Computed values

When Hf6RuSn2 (P-62m) is calculated with r2SCAN meta-GGA, the ε2^inter(0.5 eV) is 45, the ε2^inter(0.75 eV) is 32, the ε2^inter(1 eV) is 28, the ε2^inter(1.25 eV) is 24, the ε2^inter(1.5 eV) is 20 and the ε2^inter(2 eV) is 19.
When Ca₁₂Au₆Al (#204) is calculated with r2SCAN meta-GGA, the ε2^inter(0.5 eV) is 75, the ε2^inter(0.75 eV) is 53, the ε2^inter(1 eV) is 39, the ε2^inter(1.25 eV) is 17, the ε2^inter(1.5 eV) is 15 and the ε2^inter(2 eV) is 10.
We ran r2SCAN+rVV10 on Pt₃IrTe₈ (#12) and found that its ε2^inter(3 eV) is 13 and its ε2^inter(5 eV) is 6.8.
When YPdPt₂Ga₂ (#164) is calculated with r2SCAN meta-GGA, the ε2^inter(3 eV) is 9.6 and the ε2^inter(5 eV) is 7.8.
When CaLa₂Rh (#166) is calculated with r2SCAN meta-GGA, the ε2^inter(3 eV) is 9.6 and the ε2^inter(5 eV) is 5.2.
We ran r2SCAN+rVV10 on Ta₂PdTe₅ (#63) and found that its ε2^inter(3 eV) is 9.7 and its ε2^inter(5 eV) is 8.5.
We ran r2SCAN meta-GGA on La₃Ni₇Pd₂ (#166) and found that its ε2^inter(0.5 eV) is 62, its ε2^inter(0.75 eV) is 43, its ε2^inter(1 eV) is 47, its ε2^inter(1.25 eV) is 39, its ε2^inter(1.5 eV) is 32 and its ε2^inter(2 eV) is 25.
When Sc4Pd2AuIn (R-3m) is calculated with r2SCAN meta-GGA, the ε2^inter(0.5 eV) is 83, the ε2^inter(0.75 eV) is 45, the ε2^inter(1 eV) is 18, the ε2^inter(1.25 eV) is 10, the ε2^inter(1.5 eV) is 7.8 and the ε2^inter(2 eV) is 8.4.
When NiAs-type TiAs (P63/mmc) is calculated with r2SCAN meta-GGA, the ε2^inter(0.5 eV) is 29, the ε2^inter(0.75 eV) is 27, the ε2^inter(1 eV) is 29, the ε2^inter(1.25 eV) is 21, the ε2^inter(1.5 eV) is 15 and the ε2^inter(2 eV) is 17.
When ZrIr3Al2 (P4/mmm) is calculated with r2SCAN meta-GGA, the ε2^inter(3 eV) is 12 and the ε2^inter(5 eV) is 12.
When LaNiC (#131) is calculated with r2SCAN meta-GGA, the ε2^inter(3 eV) is 10 and the ε2^inter(5 eV) is 5.5.
We ran r2SCAN meta-GGA on YTaRu2 (Fm-3m) and found that its ε2^inter(0.5 eV) is 98, its ε2^inter(0.75 eV) is 59, its ε2^inter(1 eV) is 38, its ε2^inter(1.25 eV) is 35, its ε2^inter(1.5 eV) is 39 and its ε2^inter(2 eV) is 19.
When Sc₆MoSb₂ (#189) is calculated with r2SCAN meta-GGA, the ε2^inter(0.5 eV) is 49, the ε2^inter(0.75 eV) is 36, the ε2^inter(1 eV) is 26, the ε2^inter(1.25 eV) is 25, the ε2^inter(1.5 eV) is 25 and the ε2^inter(2 eV) is 18.
When HfTiCu (#123) is calculated with r2SCAN meta-GGA, the ε2^inter(3 eV) is 12 and the ε2^inter(5 eV) is 10.
We ran r2SCAN meta-GGA on Ta₂MoAu (#123) and found that its ε2^inter(3 eV) is 22 and its ε2^inter(5 eV) is 15.
We ran r2SCAN meta-GGA on AgAu5Zn2 (Immm) and found that its ε2^inter(0.5 eV) is 75, its ε2^inter(0.75 eV) is 50, its ε2^inter(1 eV) is 20, its ε2^inter(1.25 eV) is 12, its ε2^inter(1.5 eV) is 9.7 and its ε2^inter(2 eV) is 9.9.